## amorphous-like RuO2 layer on Ru(0001) with 3.8 surface OH per nm² (modelling Ru's native oxide), inhibitor layer of acetic acid (bound by AcOH + OH* → C2H3O2* + H2O), supercell area 1.57 nm², surface density 0.6 molecules per nm²
r2SCAN+rVV10 results
remark: one patch of a glass that a learned potential made; sensitive to the site
Φ: 5.26 eV

## Ti(HBr)NBr3* formation from Ti(NH)Br4* on N/Ti-terminated TiN(100)
RPBE//rev-vdW-DF2 results
remark: no saddle was found on the path; the top lies below the separated reactants or products
peak energy of the proposed reaction pathway with respect to the adsorbed reactant: 1.31 eV

## gas-phase ion-pair formation e⁻ + ZnMe(CH2tBu) → ZnMe⁻ + CH2tBu⁺ (rearranged) + e⁻
B2GP-PLYP-D3(BJ)//ωB97X-D3(BJ) results
remark: not checked against measurements
0 K thermochemical threshold energy: 8.67 eV

## Mo (molybdenum) [Im-3m, No. 229], unsupported 0.67-nm-thick nanosheet with (110) faces, made, slab of 3 atomic layers, ordered H adlayer (7.1 atoms/nm²) on the top surface, 300 K, transport along [1-1-1]
DFT-r2SCAN results
remark: not checked against measurements
ballistic conductance per unit width: 11.5 G₀/nm
specific ballistic conductance Gb/A: 1.33 ×10¹⁵ S/m²
Sharvin conductance per unit area relative to the bulk value: 1.10
conductivity ratio σ/σ_bulk assuming equal, constant relaxation times: 0.725
G_bal/G_bal,clean along the same crystal direction: 0.852

## clean Cu(111), reaction [C2H4]H* + RuO4 → [C2H4]ORuO2(OH)* at a full inhibitor layer of iodoethane (bound by EtI → C2H5* + I*; 2.7 per nm²), supercell area 1.48 nm², p_gas = 10 Pa
transition-state theory on optB88-vdW//r2SCAN+rVV10 results
remark: not checked against measurements; an upper limit; with estimated vibrations
base-10 logarithm of the reactive sticking coefficient, 250 °C: 0.0

## loss of Br⁻ from SbFBr2 on gas-phase electron attachment to leave neutral SbFBr
PBE0-D3(BJ)//ωB97X-D3(BJ) results
remark: not checked against measurements
0 K thermochemical threshold energy: -0.35 eV

## gas-phase formation of ZnH(C2H5) and CH3CH2SiH2SiH3 from Zn(C2H5)2 and Si2H6 via ligand exchange
CCSD(T)//ωB97X-D3(BJ) results
remark: not checked against measurements; its basis overbinds saddles with such heavy atoms, so the barrier is probably too low
enthalpy barrier at 298 K with respect to the free reactants on the singlet potential energy surface: 120.2 kJ/mol

## low quartz (silica), P–vacancy complex (P_Si–V_O), overall spin moment 0 μB when the defect charge is +1, 1 μB when it is 0, metastable arrangement when it is 0
DFT-r2SCAN results
remark: such values missed their lab check
E(q = +1, Req of q = 0) − E(q = +1, Req of q = +1): 2.08 eV

## a-InGaZnO4 at a low density of 4.75 g/cm³, Zn atom (bonded to 4 O; 3.82 Å from the defect) at interstitial H (charge -1; as H on metal; nearest metals In at 1.8 Å, Ga at 3.0 Å, Ga at 3.0 Å, In at 3.0 Å and Zn at 3.1 Å)
HSE06 on r2SCAN geometries results
remark: such values missed their lab check; a learned potential made the glass; usually not the lowest form at this charge; the sign means little, as η is near 1
⁶⁷Zn quadrupolar coupling constant C_Q: 25.2 MHz

## amorphous Ga-Zn oxide (Ga:Zn = 1:2), O atom (bonded to 1 Ga and 3 Zn at 1.83 to 2.13 Å), defect-free, quenched sample 2
HSE06 on r2SCAN geometries results
remark: such values missed their lab check; a learned potential made the glass
¹⁷O QCC (C_Q): 3.85 MHz

## one copper atom on an unsupported, defect-free monolayer of 1H-MoSe2, at the transition state for crossing the sheet
r2SCAN+rVV10 results
sheet deformation energy: 2.81 eV

## (O2)_i in amorphous In–Ga–Zn–O (In:Ga:Zn = 1:1:4), Fermi level at the bottom of the conduction band, with O2 gas as the reference state
DFT-HSE06 results
remark: a learned potential made the glass; not checked against measurements, and a related check on crystals missed; without dispersion
standard deviation of the defect formation energy over void-adjacent sites (q = 0): 0.32 eV
standard deviation of the defect formation energy over void-adjacent sites (q = -1): 0.34 eV
standard deviation of the defect formation energy over void-adjacent sites (q = -2): 0.22 eV

## gaseous Zn(Me-amd), name: (N,N'-dimethylacetamidinato)zinc
binary-encounter-Bethe (BEB) theory on Hartree-Fock orbitals with an ωB97M-V threshold results
remark: not checked against measurements
electron-impact ionisation rate coefficient for Maxwellian electrons at kT = 2 eV: 1.1e-15 m³/s
electron-impact ionisation rate coefficient for Maxwellian electrons at kT = 3 eV: 5.6e-15 m³/s
electron-impact ionisation rate coefficient for Maxwellian electrons at kT = 5 eV: 2.7e-14 m³/s
electron-impact ionisation rate coefficient for Maxwellian electrons at kT = 10 eV: 1.2e-13 m³/s

## the reaction Rh(Me-amd)(CO)2(g) + 6 N2O(g) → Rh(s) + 4 CO2(g) + 2 HCN(g) + 7/2 H2(g) + 6 N2(g), Me-amd: N,N'-dimethylacetamidinate
RPBE//rev-vdW-DF2 results
remark: this method missed its lab check, putting depositions too far uphill
electronic energy change of the reaction, ΔE: -11.87 eV
free energy of reaction, ΔGr, at 200 °C and a partial pressure of 1 bar for each gas: -18.38 eV
free energy of reaction, ΔGr, at 300 °C and a partial pressure of 1 bar for each gas: -19.51 eV
free energy of reaction, ΔGr, at 400 °C and a partial pressure of 1 bar for each gas: -20.65 eV

## gaseous CF2CFCF2, name: pentafluoroallyl radical
r2SCAN-D4//ωB97X-D3(BJ) results
remark: this method's mean absolute error is over its lab check's limit
electron affinity (adiabatic): 1.18 eV

## reaction Al(CH3CH(CH2)CH3)2(N(CH3)2)* → Al(CH3CH(CH2)CH3)2* + N(CH3)2* on Al/Sc-terminated Al3Sc(111)
harmonic transition-state theory on RPBE//rev-vdW-DF2 results
log₁₀ of the forward rate constant kf (s⁻¹) at 200 °C: 6.3
log₁₀ of the forward rate constant kf (s⁻¹) at 300 °C: 7.5
log₁₀ of the forward rate constant kf (s⁻¹) at 400 °C: 8.3
log10 of the reverse rate coefficient in s⁻¹ per surface site at 300 °C, for unit coverages of the reacting species: 5.3
log10 of the reactive sticking coefficient at 300 °C: -12.3

## N occupying the oxygen site in amorphous 4:1:1 In-Ga-Zn oxide, fourfold oxygen site, In–O bonds of 2.14, 2.18, 2.24 and 2.40 Å before substitution, εF at the CBM, ½N2 and ½O2 as references
DFT-HSE06 results
remark: a learned potential made the glass; not checked against measurements, and a related check on crystals missed; one site in one model
formation energy in charge state +1: 5.41 eV
formation energy in charge state -1: 4.22 eV

## amorphous Al2O3 with 7.2×10¹⁴ OH/cm², reaction Hf(NO3)4 → Hf(NO3)3* + NO3*, lateral cell area: 1.11 nm²
optB88-vdW//r2SCAN+rVV10 results
remark: not checked against measurements; one patch of a glass that a learned potential made; other bonds change too; the slab has a lower form
energy of the adsorbed products relative to the separated reactants, with surface annealing: -1.68 eV

## the aqueous cleavage of the Si-O bond of Si(OSiH3)F2-OSiH3 (a cluster model of SiO2) by HF, 4 further explicit waters, etchant at 1 mol/L, associative path
ωB97M-V/SMD//B3LYP-D4 results
remark: this method missed its lab check
electronic energy of the third intermediate (an adduct) with respect to the isolated reactants: -56.6 kJ/mol
electronic energy ΔE of transition state 4 (Si–O bond rupture) referenced to the free reactants: -35.8 kJ/mol
electronic energy of the product complex relative to the isolated reactants: -52.3 kJ/mol

## reaction C3H5N2⁺(aq) ⇌ C3H4N2(aq) + H⁺(aq), ligand, in any protonation state: imidazole
DLPNO-CCSD(T)/CBS//B3LYP-D4 plus ωB97M-V/SMD solvation with no outer waters and a literature proton hydration energy results
remark: the same calculation in ωB97M-V/SMD missed its lab check; the method's mean absolute error on like measurements is 3.2 log units
pKa value at 25 °C: 5.6

## the reaction (CH3)2NNH2* + O* → CH3N(CH2)NH2* + OH* on Ru(0001)
harmonic transition-state theory on RPBE//rev-vdW-DF2 results
log10 k_fwd (s⁻¹ per site, unit coverages) at 200 °C: -2.4
log10 k_fwd (s⁻¹ per site, unit coverages) at 300 °C: 0.2
log10 k_fwd (s⁻¹ per site, unit coverages) at 400 °C: 2.0
log10 of the reverse rate coefficient in s⁻¹ per surface site at 300 °C, for unit coverages of the reacting species: 3.1

## zincblende gallium arsenide, Cl incorporated on the As sublattice (Cl_As), charge +1, spin 1/2, about C3v symmetry, nucleus: As with 4 Ga at 2.44 to 2.46 Å, 2.46 Å from the atom with the most spin, mean of 3 alike
r2SCAN on HSE06 geometries results
remark: this charge is never the stable one; the isotropic part lacks core polarization; in a test radical the isotropic part was over 25% off the all-electron value
A_iso(⁷⁵As): 130 MHz
⁷⁵As anisotropic hyperfine constant b (A∥ = a + 2b): 14.8 MHz

## amorphous In-Ga-Zn-O (In:Ga:Zn = 1:2:1), O atom (neighbours Ga at 1.83 Å (which has 4 O), In at 2.10 Å (6 O), In at 2.14 Å (5 O)), no defects, quench #4, broadening = 1 eV, energy calibrated to expt. ZnO peak
LAK with a full core hole on r2SCAN geometries results
remark: such values missed their lab check; a learned potential made the glass
E_onset (O K-edge, σ = 0.25 Mb): 531.90 eV
O K-edge XAS intensity-weighted average energy (IWAE, 528–548 eV): 538.59 eV
X-ray absorption peak energy Ep (O K edge, 1st of 4 peaks): 533.3 eV
O K-edge NEXAFS peak energy (2nd peak out of 4): 539.4 eV
O K-edge absorption peak energy (3rd of 4 peaks): 543.7 eV
oxygen K-edge absorption peak energy (4th of 4 peaks): 546.2 eV

## the gas-phase reaction Co(MeCp)(CO)2 + NH3 → Co(NH2)(CO)2 + MeCpH
ωB97M(2)//PBE0-D3(BJ) results
remark: not checked against measurements; far from the other functionals; a ground state's spin is unsure
reaction enthalpy at 298 K: 369.5 kJ/mol

## polar o-phase of HfO2 (Pca2₁), epitaxially strained to the (111) plane of the polar phase at -2% biaxial strain, in its own lowest-energy orientation
r2SCAN+rVV10 results
remark: not checked against measurements
total energy relative to the ferroelectric orthorhombic (Pca2_1) film: 0.0 meV per formula unit

## tin–tungsten neutral-atom pair in isolation, energetically lowest electronic state obtained
scalar-relativistic r2SCAN results
E(next) − E(lowest) for the electron configurations found at R = 1 Å: 0.64 eV
E(next) − E(lowest) for the electron configurations found at R = 1.1 Å: 0.63 eV
E(next) − E(lowest) for the electron configurations found at R = 1.2 Å: 0.17 eV
E(next) − E(lowest) for the electron configurations found at R = 1.3 Å: 0.82 eV
E(next) − E(lowest) for the electron configurations found at R = 1.4 Å: 0.02 eV
E(next) − E(lowest) for the electron configurations found at R = 1.5 Å: 0.40 eV

## amorphous In-Ga-Zn-O (In:Ga:Zn = 1:3:2), O atom (bonded to 2 Ga and 1 Zn at 1.82 to 1.97 Å) (the higher in coupling of 2 such), undefected host, quenched structure no. 5
r2SCAN with semicore states results
remark: such values missed their lab check; a learned potential made the glass
¹⁷O QCC (C_Q): 6.00 MHz

## Hf(CH3)Cp adsorbed on Hf/N-terminated HfN(100)
rev-vdW-DF2 results
remark: the program warned about an electronic state
q_ads (Bader): -0.15 e
work-function difference between the surface with and without the adsorbate, one adsorbate per 1.03 nm²: 0.14 eV
highest unscaled harmonic adsorbate frequency ω_max: 3150 cm⁻¹

## amorphous In-Ga-Zn-O (In:Ga:Zn = 2:1:1), Zn atom (bonded to 4 O; 3.66 Å from the defect) at an O vacancy holding one H (charge +1; as H on metal; the missing O was bonded to 3 In and 1 Zn; nearest metals Zn at 1.9 Å, In at 2.1 Å, In at 2.5 Å, In at 2.6 Å and Zn at 3.5 Å)
DFT-r2SCAN results
remark: such values missed their lab check; a learned potential made the glass
⁶⁷Zn quadrupolar coupling constant C_Q: -9.0 MHz
EFG asymmetry parameter η: 0.54

## scandium–selenium neutral-atom pair in isolation, b = 0 trajectory on the lowest electronic state found, as a function of relative translational energy
scalar-relativistic CCSD(T) results
remark: not checked against measurements
minimum internuclear distance at a collision energy of 1 eV: 1.762 Å
minimum internuclear distance at a collision energy of 3 eV: 1.696 Å
minimum internuclear distance at a collision energy of 10 eV: 1.547 Å
minimum internuclear distance at a collision energy of 30 eV: 1.323 Å
minimum internuclear distance at a collision energy of 100 eV: 1.037 Å
minimum internuclear distance at a collision energy of 300 eV: 0.782 Å

## aluminum–cobalt neutral-atom pair in isolation, b = 0 trajectory on the lowest electronic state found, as a function of relative translational energy
scalar-relativistic ωB97M-V results
remark: not checked against measurements
minimum internuclear distance at a collision energy of 1 eV: 1.728 Å
minimum internuclear distance at a collision energy of 3 eV: 1.582 Å
minimum internuclear distance at a collision energy of 10 eV: 1.362 Å
minimum internuclear distance at a collision energy of 30 eV: 1.121 Å
minimum internuclear distance at a collision energy of 100 eV: 0.877 Å
minimum internuclear distance at a collision energy of 300 eV: 0.660 Å

## dissociative electron attachment to gas-phase MoHF yielding MoF⁻ + H
r2SCAN-D4//ωB97X-D3(BJ) results
remark: not checked against measurements; a ground state's spin is unsure
0 K thermochemical threshold energy: 1.92 eV